When substitutional ruthenium on the zirconium site in monoclinic ZrO2 (charge +1, spin 3/2, about C1 symmetry, nucleus: Zr with 7 O at 2.05 to 2.33 Å, 3.37 Å from the atom with the most spin) is calculated with DD-PBE0 on HSE06 geometries (remark: hardly checked against measurements for such a metal; the isotropic part is numerically unsure by about 3 MHz; the isotropic part lacks core polarization), the isotropic ⁹¹Zr HFCC is -4.72 MHz.

We ran r2SCAN on HSE06 geometries on the tungsten–carbon complex (W_Hf–C_O) in ordered Hf0.5Zr0.5O2 (Pc, No. 7) (polar orthorhombic phase, Hf and Zr in alternate (001) planes, charge -1, spin 1/2, on the O site with 1 Hf and 2 Zr at a mean 2.11 Å, about C1 symmetry, nucleus: Zr with 7 O at 2.04 to 2.24 Å, 3.41 Å from the atom with the most spin) (remark: hardly checked against measurements for such a metal; the isotropic part is numerically unsure by about 3 MHz; the isotropic part lacks core polarization; in a test radical the isotropic part was over 25% off the all-electron value) and found that its isotropic ⁹¹Zr HFCC is -12.8 MHz.